Simulation summary

compound; system; functional; remark; shortest bond length Ti-Si [Å]; longest bond length Ti-Si [Å]; bond length Ti-Cl (to the adsorbate) [Å]
bare C54-TiSi2(001); "surface Ti atom (bonded to 8 Si, and to Cl of the adsorbate; level with the adsorbate-free surface's top heavy atom) beside intact adsorbed SiMe3Cl, coverage 0.64 per nm²"; r2SCAN+rVV10; "the thin slab distorts; the surface is metastable, as it has a lower form; at best metastable, as a reacted form is lower"; 2.56; 2.86; 2.66